Computed values

[r2SCAN+rVV10] amorphous SiO2 of low density, one H2 molecule, at one cell's bottleneck, centred 3.24 Å from the nearest atom of the undisturbed glass, closest contact H to O 2.95 Å (remark: not checked against measurements; the glass is a bond-switching model; the top is approximate, as no saddle converged): activation energy of permeability (peak of the lowest-barrier path across the glass, gas-phase reference) = -0.06 eV, bottleneck energy of the easiest diffusion path through the glass, relative to the most stable site = 0.06 eV, zero-point vibrational energy correction to the permeation barrier height = 0.03 eV
[r2SCAN+rVV10] a-Al2O3 (7.2 OH/nm²), reaction SiMe2Cl2 → SiMe2Cl* + Cl* (SiMe2Cl2 = dichlorodimethylsilane), 1.11 nm² periodic slab model (remark: one patch of a glass that a learned potential made; the slab has a lower form): transition-state Bader charge of the reacting Al atom = 2.58 e, transition-state Bader charge of the reacting O atom = -1.47 e, transition-state Bader charge of the reacting Si atom = 2.94 e, transition-state Bader charge of the reacting Cl atom = -0.78 e
[r2SCAN meta-GGA] Ru in P63/mmc, compression ∥ [0001], all other σij = 0: elastic modulus E in the small-strain limit = 592 GPa
[r2SCAN meta-GGA] single O2 molecule in an interstitial position in amorphous 1:2 In-Ga oxide, charge -1, as a superoxide ion, with O bonded to Ga at 2.27 Å, and O bonded to Ga at 2.08 Å (remark: a learned potential made the glass): internuclear separation of the bonded O–O pair = 1.323 Å, highest harmonic wavenumber of the defect with the host atoms frozen = 1170 cm^-1, mean Bader charge on those oxygen atoms = -0.41 e
[r2SCAN+rVV10] otherwise H-covered Si(110), band of the Si-H stretch of SiH bonded to three Si (3 modes per cell) at the reacting site after the step BH3(g) → BH2* + H* (at two bonded surface atoms (bare Si and bare Si)), 1.3 nm² cell (remark: the product may have lower forms): average bond length for the stretching mode = 1.492 Å, Cartesian interatomic force constant along the bond = 16.0 eV/Å²
[HSE06 on r2SCAN geometries] InP (F-43m) with Ge on 3.7% of the In sites (7.3×10²⁰ cm⁻³), periodic array of neutral dopants, at the undoped r2SCAN+rVV10 lattice, no spin-orbit coupling (remark: not checked against measurements; one dopant per cell can't show mixed charge states): number of free electrons per dopant atom = 1
[PBEsol on HSE06 geometries] InGaZnO4 in P2/m, Fe on Ga's site, Ga and Zn ordered in rows, charge +1, spin 2, about Cs symmetry, nucleus: O with 1 Fe at 1.81 Å and 3 In at 2.33 to 2.34 Å, 1.81 Å from the atom with the most spin: ¹⁷O A_iso = -2.98 MHz, uniaxial hyperfine constant b of the oxygen-17 nucleus (A∥ = a + 2b) = 4.20 MHz, CQ(¹⁷O) = -4.15 MHz, Voronoi spin population of the atom = 0.098 electrons
[DFT (PBEsol)] In3Zr in I4/mmm, r2SCAN-relaxed structure: average carrier speed at the Fermi level = 7.20 ×10⁵ m/s
[transition-state theory on rev-vdW-DF2//r2SCAN+rVV10] bare Ir(111), reaction aniline → C6H6N* + H* (by C-H scission), 1.02 nm² cell, gas at 10 Pa (remark: this method missed its lab check on sticking probabilities; with estimated vibrations): lg(k/s⁻¹) for the reaction starting from the adsorbed state, 250 °C = 3.0
[r2SCAN+rVV10] zinc blende Al0.75Sc0.25N with Gd on 16.7% of the cation sites, stress-free, one quasi-random Al28Sc12Gd8N48 cell (remark: not checked against measurements): cell parameter a = 4.641 Å
[DFT (PBEsol)] polar orthorhombic (Pca21) ZrO2 with Al on 6.25% of the cation sites and compensating vacancies on 1.56% of the O sites, epitaxially strained to the (001) plane of the polar phase at +2% biaxial strain, in its own lowest-energy orientation, single Zr30Al2O63 SQS (remark: not checked against measurements): calculated VBM–CBM gap (counting any defect levels) = 3.54 eV
[HSE06 on r2SCAN+rVV10 geometries] HfO2 with the tetragonal P42/nmc structure, in-plane cell vectors of the polar phase's (011) plane scaled by -3% biaxial strain, own orientation of lowest energy (remark: not checked against measurements; the tetragonal cell is distorted, and is tetragonal only on average): highest occupied level relative to that of the polar Pca2_1 film, aligned at the anions = -0.25 eV, ΔE_CBM vs polar Pca21 film (anion alignment) = 0.01 eV